Computed values

Q: What does r²SCAN+rVV10 give for a surface Si atom (bonded to 4 N, and to N of the adsorbate; 1.4 Å below the adsorbate-free surface's top heavy atom) beside intact adsorbed Hf(NMe2)4 on amorphous Si3N4 with 4.3 F and 4.3 NH per nm² (coverage 0.86 per nm²) (remark: one small patch, and a learned potential made the glass; the surface is metastable, as it has a lower form)?
A: The min. Si-N bond distance is 1.80 angstrom, the longest Si–N bond is 1.93 angstrom and the Si–N bond length to the adsorbate is 1.96 angstrom.